First-principles data

r2SCAN on HSE06 geometries run on baddeleyite-type hafnium(IV) oxide, W–Ba complex (W_Hf–Ba_Hf), charge -2, spin 1, about C1 symmetry, nucleus: W with 7 O at 1.94 to 2.27 Å, part of the defect and with the most spin (remark: transition-metal guests' couplings missed their lab check; the orbital term is left out, and may be large; the isotropic part lacks core polarization; in a test radical the isotropic part was over 25% off the all-electron value) finished: anisotropic ¹⁸³W hyperfine coupling constant b (A∥ = a + 2b) = -7.81 MHz